DFT results

Calculations on the (100) surface of Ca3Hf2TaN6 (space group C2/m) (13.9 Å film) with DFT (PBEsol) yield an average DOS within approximately ±0.2 eV of the Fermi level of 0.132 states/eV per atom.

Calculations on the (10-10) surface of Mg3RhCu2 (space group P-3m1) (3.8 Å film) with HSE06 hybrid DFT yield an average DOS within approximately ±0.2 eV of the Fermi level of 0.344 states/eV per atom.

Calculations on the (100) facet of RuWO4 (space group No. 65) (d_slab = 6.8 Å) with DFT (PBEsol) yield an average DOS within approximately ±0.2 eV of the Fermi level of 0.680 states/eV per atom.

With DFT-LDA, we obtain for the (110) facet of GaNi2La2 (space group No. 65) (d_slab = 11.3 Å) an average DOS within approximately ±0.2 eV of the Fermi level of 0.769 states/eV per atom.